Within LDA, Hg1 S4 Zn3 (P6_3mc, #186) (remark: doubtful: it includes the strain energy of another functional's geometry) is found to have an alloy formation enthalpy from the P63mc parent compounds ZnS and HgS of 11.75 meV/atom.